Computed values

compound	space group	functional	direct absorption edge (α = 1 μm⁻¹) [eV]	calculated absorption edge offset above Eg [eV]	direct absorption edge (α = 10 μm⁻¹) [eV]	absorption coefficient at 589 nm from direct transitions [per μm]	η_max of an ideal 0.5 μm thick solar cell (direct transitions only) [%]
MgMoF5	P21/c	r2SCAN+U shifted to the HSE06 gap	4.52	0.56	7.93	0.00	0.0
MgHSe	C2/m, #12	r2SCAN+rVV10 shifted to the HSE06 gap	4.37	0.22	4.87	0.00	0.0
Zn(HSeO3)2·2H2O	P2_1/c, #14	r2SCAN+rVV10 shifted to the HSE06 gap	5.99	0.09	6.23	0.00	0.0
KTlGa2Br8	R-3, #148	r2SCAN+rVV10 shifted to the HSE06 gap	4.93	0.02	5.33	0.00	0.0